Computed values

DFT (PBEsol) gives Li$_{2}$CuSb (lithium copper antimonide) [F$\bar{4}$3m] a B$_{0}$ of 59 GPa.